DFT results

- LaCu2Si2 (I4/mmm), (100) facet, 4.1 Å film: PET-MAD-S 1.6 (machine-learned potential) E_surf 1.46 J m⁻²